DFT results

| compound | system | theory | minimum interatomic separation between Pd and Br [Å] | bromine–palladium–bromine angle [°] |
|---|---|---|---|---|
| gaseous PdBr2⁺ | doublet, rearranged, cation of: palladium dibromide | ωB97X-D3(BJ) | 2.579 | 53 |